DFT results

r2SCAN+rVV10 gives the etch step (*O)SiF3 + CF2(g) → SiF3-CF2-*O (CF2 inserting into the Si-O back bond; once the site has reacted with 2 HF) on α-cristobalite SiO2(101) surface with 4.9 single silanols/nm² (1.63 nm² supercell) (remark: charges from the smooth valence density) a q_Bader(reacting Si) at the TS of 3.24 e, a q_Bader(reacting O) at the TS of -1.38 e and a q_Bader(reacting C) at the TS of 1.14 e.

r2SCAN+rVV10 predicts that the etch step (*N)2(*NH)SiH + HCl(g) → (*N)2(*NH)SiCl + H2(g) (HCl replacing H) on β-Si3N4(0001) with NH2 and NH coverages of 6.0 and 6.0 nm⁻² (1.50 nm² supercell) (remark: charges from the smooth valence density) has a q_Bader(reacting Si) at the TS of 3.02 e and a q_Bader(reacting Cl) at the TS of -0.74 e.